Within PBEsol, the (110) face of tetragonal PuIn (P4/mmm) (6.6 Å film) is found to have a specific surface energy of 1.07 J/m2.
The (10-10) surface of Ba2Ag (P-3m1) (12.3 Å film) was studied in PBEsol, where its specific surface energy equals 0.44 J/m2.
hexagonal Mg<sub>3</sub>PtAl<sub>3</sub>Ge<sub>2</sub> (P-62m) was studied in r2SCAN, where its V/N equals 17.5 Å^3/atom.
Within PBEsol, hexagonal Zr<sub>6</sub>MnInBi (P-6) is found to have a V/N of 21.1 Å^3/atom.
A (100) film of HfZrMo (about 8 Å thick, with Sc for the outermost Zr) was studied in HISS, where its vacuum work function equals 3.09 eV.
Within PBEsol, the (100) surface of Pd5Ag7 (C2/m) (12.9 Å film) is found to have an electronic DOS in a window of about ±0.2 eV centered on the Fermi energy of 0.431 states/eV per atom.
orthorhombic copper(II) tantalate (Imm2) was studied in r2SCAN+rVV10, where its max. atomic spin moment m<sub>s</sub> equals 0.666 Bohr magnetons.
Within r2SCAN, Ta substituting for Hf in HfTi3Si2C6 (P3m1) (1 in 4) is found to have an a of 3.280 angstrom, a lattice parameter c of 16.16 angstrom, a doped-site bond distance d<sub>avg</sub>, averaged over the 4 nearest neighbours of 2.036 angstrom and a ΔV/V (per-atom volumes) of -0.540 %.
Within HSE06, the (101) face of tetragonal Rb<sub>2</sub>TeBr<sub>4</sub>I<sub>2</sub> (I4/m) (6.4 Å film) is found to have an E<sub>vac</sub> − E<sub>VBM</sub> of 6.58 eV.
Within HSE03+SOC, the (10-11) face of rhombohedral yttrium scandate (R-3) (18.2 Å film) is found to have a calculated band gap of 4.11 eV. Experimentally, YScO3 (phase not stated) has a band gap of 5.8 eV (film, co-sputtered on Ge).
Cl<sub>O</sub> (site 3 of 4) in tetragonal La-123 (P4mm) (1 in 28) was studied in r2SCAN, where its electronic DOS in a window of about ±0.4 eV centered on the Fermi energy equals 0.336 states/eV per atom.
tetragonal Ba<sub>2</sub>SnBi<sub>2</sub> (P4/mbm) was studied in BEEF-vdW, where its electronic DOS in a window of about ±0.4 eV centered on the Fermi energy equals 0.491 states/eV per atom.
The (010) face of monoclinic CuVO<sub>3</sub> (Cm) (11.0 Å film) was studied in r2SCAN (remark: doubtful: it includes the strain energy of another functional's geometry), where its specific surface energy equals 0.95 J/m2.
The (0001) face of rhombohedral TaIr<sub>3</sub> (R-3m) (11.1 Å film) was studied in rev-vdW-DF2 (remark: doubtful: it includes the strain energy of another functional's geometry), where its specific surface energy equals 2.99 J/m2.
Within HSE06, the (100) face of tetragonal CaPd<sub>2</sub>SiP (I4mm) (8.2 Å film) is found to have a vacuum work function of 4.16 eV.
Within r2SCAN, the (100) face of tetragonal IrCu<sub>8</sub> (I4/mmm) (7.6 Å film) is found to have a specific surface energy of 1.80 J/m2.